DFT results

antipolar orthorhombic (Pbca) ZrO2 with Ga on 12.5% of the cation sites and compensating vacancies on 3.12% of the O sites, clamped to the polar phase's (111) plane at -2% biaxial strain, in its own lowest orientation, one quasi-random Zr28Ga4O62 cell | HSE06 on r2SCAN+rVV10 geometries (remark: not checked against measurements) | calculated band gap (counting any defect levels): 5.28 eV
B3-type GaN with cation-site occupancies of 12.5% Li and 12.5% P, zero stress, one Ga<sub>36</sub>Li<sub>6</sub>P<sub>6</sub>N<sub>48</sub> special quasirandom structure (SQS) | HSE06 on r2SCAN+rVV10 geometries (remark: this method missed its lab check) | calculated band gap (counting any defect levels): 2.19 eV
a bilayer of SnSSe (S-Sn-Se from the bottom) on PtSe2 in AbC AbC stacking, sites lettered from the bottom, anions in capitals, strained to a common lattice | rev-vdW-DF2 (remark: not checked against measurements) | calculated band gap: 0.20 eV
B3-type ZnO with cation-site occupancies of 16.7% Na and 16.7% In, zero stress, one Zn<sub>32</sub>Na<sub>8</sub>In<sub>8</sub>O<sub>48</sub> special quasirandom structure (SQS) | HSE06 on r2SCAN+rVV10 geometries (remark: this method missed its lab check) | calculated band gap (counting any defect levels): 1.81 eV
stack of 6 MoS<sub>2</sub> monolayers in AbA CaC AbA BcB CaC AbA order, stacking sequence read from the bottom up, capital letters denote anions | rev-vdW-DF2 with spin-orbit coupling (remark: not checked against measurements) | calculated band gap: 0.82 eV
polar orthorhombic (Pca21) HfO2 with La on 12.5% of the cation sites and compensating vacancies on 3.12% of the O sites, with the dopants filling adjacent cation planes in turn, normal to the polar phase's a axis, stress-free, Hf28La4O62 cell, lowest unconstrained path found for polarization reversal in 32 formula units | HSE06 on r2SCAN+rVV10 geometries | calculated band gap (at the transition state): 5.50 eV
BaZrO<sub>3</sub>-based perovskite alloy with 1 Ta on the Zr sublattice and 1 N on the O sublattice per 8 formula units, lowest-energy configuration found, zero stress, space group P4 | HSE06 on r2SCAN+rVV10 geometries (remark: not checked against measurements; its symmetry isn't settled) | calculated band gap: 3.82 eV
layered hexagonal (held flat) AlN with Sr on 12.5% of the cation sites and Sn on 12.5% of the cation sites, stress-free, one quasi-random Al36Sr6Sn6N48 cell | HSE06 on r2SCAN+rVV10 geometries (remark: this method missed its lab check) | calculated band gap (counting any defect levels): 2.58 eV
CaTiO<sub>3</sub>-based perovskite alloy with 2 Sr on the Ca sublattice and 2 Zr on the Ti sublattice per 8 formula units, one special quasirandom structure, stress-free, monoclinic Cc | DD-PBE0 on r2SCAN+rVV10 geometries (remark: not checked against measurements) | calculated band gap: 4.37 eV
a (110) superlattice of perovskite CaTiO3 and CaZrO3, 1 and 1 cation planes in turn, stress-free, space group P21/c | DD-PBE0 on r2SCAN+rVV10 geometries (remark: not checked against measurements) | calculated band gap: 5.23 eV
HfO<sub>2</sub> with the monoclinic P21/c structure and dual cation substitution by La (3.12%) and P (3.12%), zero stress, one Hf<sub>30</sub>LaPO<sub>64</sub> special quasirandom structure (SQS) | HSE06 on r2SCAN+rVV10 geometries (remark: not checked against measurements) | calculated band gap (counting any defect levels): 5.90 eV
Be-Ti co-doped wurtzite AlN with 25% Be and 25% Ti on the cation sites, zero stress, one Al<sub>24</sub>Be<sub>12</sub>Ti<sub>12</sub>N<sub>48</sub> special quasirandom structure (SQS) | HSE06 on r2SCAN+rVV10 geometries (remark: this method missed its lab check) | calculated band gap (counting any defect levels): 2.92 eV
polar orthorhombic (Pca21) Hf<sub>0.5</sub>Zr<sub>0.5</sub>O<sub>2</sub> with N on 3.12% of the anion sites and compensating vacancies on 1.56% of the O sites, ε = 0% (biaxial), (001) film, Hf<sub>16</sub>Zr<sub>16</sub>O<sub>61</sub>N<sub>2</sub> SQS supercell, uniform P reversal, spacer and polar layers trading places | HSE06 on r2SCAN+rVV10 geometries | calculated band gap (at the transition state): 4.45 eV
bilayer of GaSe-type Ga2SSe (Se-Ga-Ga-S from the bottom) on GaSe in AbbA BccB stacking, site order bottom to top, uppercase = anion, coherently strained layers | HSE06 on r2SCAN+rVV10 geometries (remark: not checked against measurements) | calculated band gap: 2.57 eV
HfO<sub>2</sub> (polar orthorhombic, No. 29) doped with Sr and Mo on 3.12% and 3.12% of the cation sites respectively, zero stress, one Hf<sub>30</sub>SrMoO<sub>64</sub> special quasirandom structure (SQS) | r2SCAN+rVV10 (remark: not checked against measurements) | calculated band gap (counting any defect levels): 2.01 eV
a parallel bilayer of CaI2 in AbC BcA stacking, sites lettered from the bottom, anions in capitals | r2SCAN+rVV10 (remark: not checked against measurements) | calculated band gap: 4.20 eV